DFT results

Within TM, Pt3Sn in Fm-3m is found to have a DOS within ~0.2 eV of E_F of 0.459 states/eV per atom and an average electron speed at the Fermi level of 7.638 10⁵ m/s.